Computed values

1. neutral loss of H from rearranged gaseous GeH2I2⁺ yielding the fragment ion GeHI2⁺: ωB97M-V//ωB97X-D3(BJ) (remark: not checked against measurements) 0 K dissociation energy 1.66 eV
2. bare monoclinic ZrO2(-111), reaction Zr(OCH3)* + CH3OH(g) → Zr(OCH3)2* + H* (on O) at a top Zr atom (originally bonded to 6 O), 1.33 nm² cell: RPBE//r²SCAN+rVV10 (remark: not checked against measurements) energy change on ligand uptake -0.37 eV
3. OH-terminated amorphous SiO2 (4.1 OH nm⁻²), RuO4 adsorbed, in-plane cell area 1.45 nm²: rev-vdW-DF2//r²SCAN+rVV10 (remark: not checked against measurements; one patch of a glass that a learned potential made; the slab has a lower form) adsorption energy for molecular (undissociated) adsorption, negative if favourable -0.49 eV
4. BP [F-43m], 30° Shockley partial, Burgers vector 1/6⟨112⟩, line along ⟨110⟩, glide plane (111), core structure: glide set, with its core atoms paired along the line, dipole array with cores 15 Å apart: r²SCAN (remark: not checked against measurements) dislocation core energy per unit length (core radius rc = b), average of the B and P cores 0.246 eV/Å, total energy per unit length of dislocation line, E_core + Eel + ESF, B/P core average 0.796 eV/Å, prelogarithmic energy factor 0.300 eV/Å, mean dislocation formation volume per unit length for the B and P cores 1.4 Å³/Å
5. Br-substituted ZnO (P63mc, O-site dopant fraction 6.25%, dopant concentration 2.6×10²¹ cm⁻³), periodic dopants in the neutral charge state, lattice vectors of the r2SCAN-relaxed undoped host, spin-orbit effects omitted: LAK on r²SCAN geometries (remark: not checked against measurements) Fermi level relative to the conduction band minimum in the rigid-band model of the undoped host with the same number of electrons 1.737 eV, electronic density of states at EF from the undoped band structure, rigidly filled with the same number of conduction electrons 3.3e+21 per eV per cm³
6. t-phase Hf0.5Zr0.5O2 (space group P42/nmc) with 12.5 cation% Y and 12.5 cation% Ta, fully relaxed Hf12Zr12Y4Ta4O64 supercell, one special quasi-random structure: r²SCAN+rVV10 (remark: not checked against measurements) mean optical dielectric constant 4.88
7. amorphous Si40O70 (SiOₓ, x = 1.75), reaction Si-O + H2O → Si-OH + H-O of one molecule with one Si-O bond, at one 1.64 Å bond picked for a low transition state and for a low product, with the attacked Si bonded to 3 O and 1 Si, and the leaving O to 2 Si at an angle of 139° to the bond, with the molecule beside it, before it reacts: r²SCAN+rVV10 (remark: the glass is a bond-switching model) distance of the departing oxygen atom from the attacked silicon atom 1.64 Å, interatomic distance from the attacked Si center to the O of the reacting molecule 3.26 Å, O–H distance (O from the molecule, H the transferred atom) 0.97 Å, distance between the leaving O and the transferred H 3.02 Å
8. free-standing (101) slab of tetragonal (P42/nmc) HfO2 with 6 cation layers, hkl for a 3.6 × 3.6 × 5.2 Å cell, bare, 2 × (Hf → In) and 1 V_O per 45 Å² cell, dopants mid-slab: r²SCAN+rVV10 (remark: not checked against measurements; the doped film is only metastable) solution energy (taking up bixbyite In2O3 and giving off monoclinic HfO2) 0.953 eV per In, absolute difference in vacuum-level step between the doped and undoped films 0.67 eV
9. otherwise H-covered Si0.75Ge0.25(001)-2×1, strained to the lattice of Si (−1.0%), reaction Si2H6(g) → SiH3* + SiH3* (dissociative adsorption) at the two atoms of one dimer (bare Ge and bare Ge), 2.36 nm² cell: transition-state theory on HSE06-D3(BJ)//r²SCAN+rVV10 with a ωB97M-V cluster correction (remark: r2SCAN+rVV10 missed its lab check on barriers; one random arrangement of the alloy) log10 of the number of barrier crossings per second per free site from the gas at 1 Torr, 400 °C 2.3, log10 of the number of barrier crossings per second per free site from the gas at 1 Torr, 600 °C 2.2, log10 of the number of barrier crossings per second per free site from the gas at 1 Torr, 800 °C 2.1, log10 of the number of barrier crossings per second per free site from the gas at 1 Torr, 1000 °C 2.1, base-10 logarithm of the rate constant (s⁻¹) at 400 °C, with the adsorbed state as the initial state 9.0, base-10 logarithm of the rate constant (s⁻¹) at 600 °C, with the adsorbed state as the initial state 9.6
10. β-Si3N4(0001) surface terminated with 6.0 NH2 and 6.0 NH per nm², band of the scissor of NH2 bonded to two Si (one mode per cell) at the reacting site before the step N-MoCl4* + NH3 → N-MoCl3(NH2)* + HCl (earlier: MoCl5 binds at N-H and loses Cl as HCl; one surface proton had also moved), 1.5 nm² per periodic cell: GGA-PBEsol (remark: not checked against measurements) infrared intensity I⊥ (per cell, field perpendicular to the surface plane) 15 km/mol
11. Cl atom elimination from SeHCl upon gas-phase electron capture to leave the SeH⁻ anion: ωB97M-V//ωB97X-D3(BJ) (remark: not checked against measurements) minimum energy thermochemically required for the reaction at 0 K 0.42 eV
12. pristine (0001) facet of α-phase Al2O3, F atom (bonded to Al of the surface; one of 3 alike) of reacted NF3 (split into NO (with O from the slab, with no bond to the surface) and 3 × F (on Al)), coverage 0.73 × 10¹⁴ cm⁻²: r²SCAN ΔSCF on r²SCAN+rVV10 geometries (remark: not checked against measurements; other products may be lower) F 1s BE shift (reference: F attached to N in NF3 vapor) -5.43 eV, F 1s CLS in the initial-state approximation, relative to F bonded to N in isolated NF3 molecules -4.23 eV, F 1s BE shift due to final-state effects, referenced to F bound to N in NF3 vapor -1.20 eV
13. isolated Mo adatom on Mo(110) with 0.25 ML of Zn substituted into the surface layer: r²SCAN+rVV10 (remark: the added element's arrangement is assumed) shortest interatomic distance to Mo at the top of the lowest hopping barrier 2.24 Å, adatom height at the transition state of the easiest hop, relative to the clean surface's outermost atom 1.74 Å, Bader charge at the transition state of the lowest-barrier hop 0.04 e, magnitude of the adatom's Hirshfeld magnetic moment (spin only) at the easiest hop's transition state 1.95 μB
14. the aqueous cleavage of the Si-Si bond of Si(OH)3-SiH3 (a cluster model of silicon) by water, no further explicit waters, etchant at 1 mol/L, direct path with no adduct: ωB97M-V/C-PCM//B3LYP-D4 (remark: this method missed its lab check) ΔG(separated reactants → reactant complex) at 25 °C 6.3 kJ mol⁻¹, Gibbs energy of the transition state relative to the separated reactants (Si-O forms, Si-Si breaks and H transfer, 25 °C) 150.4 kJ/mol, G(product complex) − G(separated reactants) at 25 °C -104.5 kJ mol⁻¹
15. glassy InGaZnO4, Zn atom (bonded to 4 O; 3.93 Å from the defect) at interstitial H (charge -1; as H on metal; nearest metals Zn at 1.8 Å, In at 1.8 Å, In at 2.6 Å, In at 3.2 Å and Ga at 3.3 Å): LAK on r²SCAN geometries (remark: such values missed their lab check; a learned potential made the glass; usually not the lowest form at this charge; includes a lasting rearrangement of the glass) ⁶⁷Zn quadrupolar coupling constant C_Q -14.3 MHz
16. NiSi2 [Fm-3m, no. 225], freestanding (111) thin film (t = 0.62 nm), conduction along [1-21] at 300 K, slab of 6 atomic layers cleaved to leave Si 0.78 Å above the underlying Ni plane on each face, ordered array of 8 O adatoms per nm² on the upper face: PBEsol on rescaled r²SCAN geometries (remark: not checked against measurements) G_ball/W (ΔEF = -0.2 eV) 2.44 G₀/nm, G_ball/W (ΔEF = -0.1 eV) 2.58 G₀/nm, G_ball/W (ΔEF = +0.1 eV) 3.70 G₀/nm, G_ball/W (ΔEF = +0.2 eV) 4.21 G₀/nm
17. hafnon (HfSiO4), Ta_Hf: DD-RSH-CAM (remark: this method missed its lab check) upper limit of the stable charge-state range 1 e, lowest stable net charge -1 e
18. ZnTe [F-43m], interstitial Mo: HSE06 (remark: a lower state may be missing; this method missed its lab check on levels) spectral width of the emission at T = 300 K (h⁺ capture, initial q = 0) 0.26 eV
19. wurtzite GaN in which Be replaces 2.08% of the cations and O replaces 2.08% of the anions, zero external stress, single Ga47BeN47O SQS cell, lowest-lying free (unconstrained) switching path found, 48-f.u. cell: r²SCAN+rVV10 transition-state cell volume normalised by the number of cation sites 23.03 Å^3, lattice parameter ratio c/a of the transition-state structure 1.645, computed bandgap (at the transition state) 2.2 eV
20. gas-phase dissociative electron attachment e⁻ + CuCl(NCMe) → CuCl⁻ + MeCN, NCMe: acetonitrile: CCSD(T)//ωB97X-D3(BJ) (remark: not checked against measurements) minimum energy thermochemically required for the reaction at 0 K 0.60 eV
21. AlNi [Pm-3m, no. 221], freestanding (111) thin film (t = 0.74 nm), 9 atomic layers, Al-terminated on both sides, ordered F adlayer of 7.1 atoms/nm² on the top surface: r²SCAN (remark: not checked against measurements) fluorine adsorption energy ΔE_ads per adatom (referenced to ½ F2, negative if favorable, without zero-point correction) -4.55 eV
22. two-atom system of uncharged Kr and Hg in free space, zero of energy at infinitely separated atoms, lowest electronic state obtained: scalar-relativistic MP2 (remark: not checked against measurements) pair potential V(r) at r = 0.5 Å 3408.3 eV, pair potential V(r) at r = 0.6 Å 1831.9 eV, pair potential V(r) at r = 0.7 Å 1069.4 eV, pair potential V(r) at r = 0.8 Å 651.5 eV, pair potential V(r) at r = 0.9 Å 402.8 eV, pair potential V(r) at r = 1 Å 252.8 eV
23. gas-phase EI fragmentation SiH4 + e⁻ → [SiH3]⁺ + H + 2e⁻: r²SCAN-D4//ωB97X-D3(BJ) (remark: not checked against measurements) minimum energy thermochemically required for the reaction at 0 K 12.05 eV
24. yttrium-doped rocksalt Zn0.67Mg0.33O, dopant site fraction 8.33%, compensating cation-vacancy site fraction 4.17%, fully relaxed Zn26Mg16Y4O48 supercell, one special quasi-random structure: GGA-PBEsol (remark: the same calculation in r2SCAN+rVV10 missed its lab check) total energy difference with respect to the wurtzite phase 1.8 meV per formula unit